CoAl intermetallic (Pm-3m), Cl<sub>i</sub> diffusion, at 1 bar Cl<sub>2</sub>, assuming a dilute solution and no compound formation / r²SCAN+rVV10 + harmonic transition-state theory on rescaled r²SCAN geometries and vibrations (remark: not checked against measurements; run without spin, though r2SCAN would give the crystal moments; the small cell strains the interstitial, raising its energy; the small cell strains the saddle, raising its energy) / log10 of the permeability in atoms/(m s) (100 °C): -89.4 / log10 of the permeability in atoms/(m s) (400 °C): -41.7 / log10 of the permeability in atoms/(m s) (800 °C): -19.5
Mo (Im-3m), F migration by the interstitial mechanism, under 1 bar of F2, as if the solution stayed dilute and no compound formed / PBEsol + harmonic transition-state theory on rescaled r²SCAN geometries and vibrations (remark: not checked against measurements) / log10 of the permeability in atoms/(m s) (100 °C): -8.1 / log10 of the permeability in atoms/(m s) (400 °C): 3.4 / log10 of the permeability in atoms/(m s) (800 °C): 8.9
NbAl<sub>3</sub> intermetallic (I4/mmm), O<sub>i</sub> diffusion, along the fastest axis, parallel to the (001) plane, H<sub>2</sub>O and H<sub>2</sub> partial pressures of 1 bar each, dilute-solution approximation, compound formation neglected / PBEsol + harmonic transition-state theory on rescaled r²SCAN geometries and vibrations (remark: not checked against measurements) / log10 of the permeability in atoms/(m s) (100 °C): 0.8 / log10 of the permeability in atoms/(m s) (400 °C): 9.6 / log10 of the permeability in atoms/(m s) (800 °C): 13.7
RuAl intermetallic (Pm-3m), P<sub>i</sub> diffusion, exposed to PH<sub>3</sub> and H<sub>2</sub> at 1 bar each, extrapolated from infinite dilution, ignoring compound formation / r²SCAN + harmonic transition-state theory (remark: not checked against measurements) / log10 of the permeability in atoms/(m s) (100 °C): -18.8 / log10 of the permeability in atoms/(m s) (400 °C): -0.2 / log10 of the permeability in atoms/(m s) (800 °C): 8.5